DFT (LDA) gives a neutral vanadium-on-Ti antisite defect in V5TiSb2 [P-4m2] (32-atom cell) a DOS within ~0.4 eV of EF of 1.130 states/eV per atom.
PBEsol+D3(BJ) predicts that Ag4AlGaB2S8 [C2] (remark: doubtful: it includes the strain energy of another functional's geometry) has an E_mix (ref. Ag2GaBS4 and Ag2AlBS4, both I-4) of -0.106 meV atom⁻¹.
BEEF-vdW predicts that the (001) surface of Sc3MnC3 [Cmcm] (11.7 Å film) has a DOS within ~0.2 eV of EF of 0.593 states/eV per atom.
DFT (r2SCAN) gives InRu4Sc5 [P4/mmm] a computed VBM–CBM gap of 0.00 eV.
r²SCAN-L predicts that a (11-20) slab of ZnNiIrSr (about 8 Å thick, with Pt for the outermost Ir) has a DOS within ~0.2 eV of EF of 0.672 states/eV per atom.
DFT (r2SCAN) gives a neutral P vacancy (next to 1 Al and 3 In) in InGaAl2P4 [R3m] (32-atom cell) (remark: doubtful: the moment doesn't fit the electron count, so bands are partly filled on this k-mesh) a total spin magnetic moment of the cell of 0.556 μB and a maximum spin magnetic moment on a single atom of 0.060 μB.
TPSSh gives Ta3VN4 [P-6m2] (remark: doubtful) a computed max. energy gap near EF of 0.215 eV and a computed HOMO-LUMO gap of 0.215 eV.
hybrid DFT (HSE06) predicts that Mn incorporated on the Fe sublattice (Mn_{Fe}) in FeKSe2 [C2/c] (1 in 8) has a computed max. energy gap near EF of 1.193 eV, a computed HOMO-LUMO gap of 0.566 eV, a total spin magnetic moment of the cell of 1 μB and a maximum spin magnetic moment on a single atom of 3.847 μB.
hybrid DFT (HSE06) predicts that Ge incorporated on the Ga sublattice (Ge_{Ga}) (site 2 of 5) in Ga5In3P8 [Cm] (1 in 15) has a computed HOMO-LUMO gap of 0.000 eV.
hybrid DFT (HSE06) predicts that Ga5Au2(001) [C2/c] (9.8 Å film) has a work function of 4.24 eV.
DFT (r2SCAN) predicts that MgInVCl6 [P312] (remark: doubtful: the run may have ended in a false, metastable or unconverged electronic or spin state) has a DOS within ~0.4 eV of EF of 0.386 states/eV per atom, a spin polarization near the Fermi level of 85.70 % and a maximum spin magnetic moment on a single atom of 2.063 μB.
DFT-PBEsol gives a neutral Ga-on-Al antisite (site 1 of 4) in Ga2Al4P3As3 [Pmm2] (24-atom cell) an average nearest-neighbor outward relaxation at the defect site of -0.002 Å and a largest displacement magnitude among host-lattice atoms of 0.007 Å.
DFT-PBEsol gives ZnAuHf4C2 [P-6m2] a V/N of 16.0 Å³/atom.
DFT (r2SCAN) predicts that ZnNi2La2(100) [Immm] (6.5 Å film) has a mean distance to the closest neighbouring atom of 2.580 Å, a film thickness (nucleus to nucleus) of 4.771 Å and a minimum interatomic distance of 2.306 Å.
DFT-PBEsol predicts that NbTaC2(11-20) [R3m] (9.3 Å film) has a DOS within ~0.2 eV of EF of 0.346 states/eV per atom.
DFT (r2SCAN) predicts that InAuSr(100) [Pnma] (15.3 Å film) has a surface formation energy of 0.86 J m⁻².